First-principles data

Task: estimate the PET-OMat-S+D3(BJ) (machine-learned potential) result for YCuSSe (space group P3m1).
Answer: formation energy from the elements -1.36 eV per atom